DFT results

With rev-vdW-DF2//r²SCAN+rVV10, we obtain for diethylzinc adsorbed on a full inhibitor layer of aniline (bound by aniline + OH* → C6H6N* + H2O; 4.2 per nm²) on a-HfO2 slab with 6.7 surface OH per nm² (cell footprint 1.19 nm²) (remark: not checked against measurements; one patch of a glass that a learned potential made) a molecular adsorption energy (negative if bound) of -0.46 eV.